Computed values

We ran MACE-MPA-0 (machine-learned potential) on V<sub>6</sub>Hf<sub>2</sub>SiGe<sub>3</sub> (C2, no. 5) and found that its formation energy is -0.29 eV per atom.

We ran PET-OMat-S (machine-learned potential) on MgRu4Ga3 (R-3m) and found that its bulk modulus is 168 GPa.

We ran GFN1-xTB (tight binding) on ordered Si<sub>1.5</sub>Ge<sub>0.5</sub>C<sub>3</sub> (Cm, no. 8) (+2.4% uniaxial strain along [100], other dimensions held) and found that its calculated band gap is 1.05 eV.

We ran r²SCAN on RuCaSr<sub>2</sub>O<sub>6</sub> (I4/m, no. 87) (-1.6% biaxial strain in the (001) plane) and found that its volume is 13.3 Å³ per atom.